We ran PBE on IrRhPt₂O₈ (Pmmm) (remark: doubtful: the cell and its end members may not have kept one structure) and found that its excess enthalpy over a mechanical mixture of Pmmm RhPtO₄ and Pmmm IrPtO₄ is -7.926 meV atom⁻¹.